r2SCAN predicts that Y₄CoGa₁₂ (Im-3m) has a main component Vzz of the EFG tensor at Y of 3.58 ×10²¹ V/m², an asymmetry parameter of the electric field gradient at Y of 0.00 and a main component Vzz of the EFG tensor at Co of 0.00 ×10²¹ V/m². r2SCAN gives La₂Co₃RhAs₄ (P-4m2) a main component Vzz of the EFG tensor at La of -1.40 ×10²¹ V/m², an asymmetry parameter of the electric field gradient at La of 0.95, a La quadrupolar coupling constant CQ (absolute value) of 6.99 MHz, a highest-frequency La NQR line of 1.35 MHz, a main component Vzz of the EFG tensor at Rh of -2.05 ×10²¹ V/m² and an asymmetry parameter of the electric field gradient at Rh of 0.00. r2SCAN predicts that Pd₂CuZn₃Ga₃ (P-62m) has a main component Vzz of the EFG tensor at Ga of -3.31 ×10²¹ V/m², an asymmetry parameter of the electric field gradient at Ga of 0.67, a Ga quadrupolar coupling constant CQ (absolute value) of 13.7 MHz and a highest-frequency Ga NQR line of 7.32 MHz. r2SCAN+U predicts that Sr4TiMo3O12 (P2/m) has a main component Vzz of the EFG tensor at Ti of 3.45 ×10²¹ V/m², an asymmetry parameter of the electric field gradient at Ti of 0.27, a Ti quadrupolar coupling constant CQ (absolute value) of 20.6 MHz and a highest-frequency Ti NQR line of 4.38 MHz. r2SCAN+rVV10 gives Sr₆Si₂ON (Fm-3m) a main component Vzz of the EFG tensor at Sr of -15.0 ×10²¹ V/m², an asymmetry parameter of the electric field gradient at Sr of 0.00, a Sr quadrupolar coupling constant CQ (absolute value) of 111 MHz, a highest-frequency Sr NQR line of 18.4 MHz, a main component Vzz of the EFG tensor at Si of 0.00 ×10²¹ V/m² and a main component Vzz of the EFG tensor at O of 0.00 ×10²¹ V/m². r2SCAN predicts that Ni₄Si (I4/m) has a main component Vzz of the EFG tensor at Ni of 2.42 ×10²¹ V/m², an asymmetry parameter of the electric field gradient at Ni of 0.94, a Ni quadrupolar coupling constant CQ (absolute value) of 9.48 MHz, a highest-frequency Ni NQR line of 5.39 MHz, a main component Vzz of the EFG tensor at Si of 0.40 ×10²¹ V/m² and an asymmetry parameter of the electric field gradient at Si of 0.00. r2SCAN+rVV10 gives C₁₄H₁₀ClN₃O₃S (P-1) a main component Vzz of the EFG tensor at S of 20.4 ×10²¹ V/m², an asymmetry parameter of the electric field gradient at S of 0.81, a S quadrupolar coupling constant CQ (absolute value) of 34.2 MHz, a highest-frequency S NQR line of 18.9 MHz, a main component Vzz of the EFG tensor at Cl of 35.5 ×10²¹ V/m² and an asymmetry parameter of the electric field gradient at Cl of 0.15. r2SCAN gives Sr2Mg3In (R-3m) a main component Vzz of the EFG tensor at Sr of -1.74 ×10²¹ V/m², an asymmetry parameter of the electric field gradient at Sr of 0.00, a Sr quadrupolar coupling constant CQ (absolute value) of 12.8 MHz, a highest-frequency Sr NQR line of 2.14 MHz, a main component Vzz of the EFG tensor at Mg of -0.28 ×10²¹ V/m² and an asymmetry parameter of the electric field gradient at Mg of 0.48. r2SCAN predicts that TiV₃Al₂ (P4/nmm) has a main component Vzz of the EFG tensor at Ti of 0.86 ×10²¹ V/m², an asymmetry parameter of the electric field gradient at Ti of 0.00, a Ti quadrupolar coupling constant CQ (absolute value) of 5.16 MHz and a highest-frequency Ti NQR line of 1.11 MHz. r2SCAN gives SrCo2GaN (Cmcm) a main component Vzz of the EFG tensor at Sr of -4.63 ×10²¹ V/m², an asymmetry parameter of the electric field gradient at Sr of 0.16, a Sr quadrupolar coupling constant CQ (absolute value) of 34.1 MHz, a highest-frequency Sr NQR line of 5.67 MHz, a main component Vzz of the EFG tensor at Co of 4.56 ×10²¹ V/m² and an asymmetry parameter of the electric field gradient at Co of 0.64. r2SCAN+rVV10 gives TeSe₄ (Cc) a main component Vzz of the EFG tensor at Te of -26.7 ×10²¹ V/m² and an asymmetry parameter of the electric field gradient at Te of 0.55. r2SCAN gives CaSc₃Ru₂ (P4/mmm) a main component Vzz of the EFG tensor at Ca of -1.94 ×10²¹ V/m², an asymmetry parameter of the electric field gradient at Ca of 0.00, a Ca quadrupolar coupling constant CQ (absolute value) of 1.92 MHz, a highest-frequency Ca NQR line of 0.411 MHz, a main component Vzz of the EFG tensor at Ru of 3.15 ×10²¹ V/m² and an asymmetry parameter of the electric field gradient at Ru of 0.00.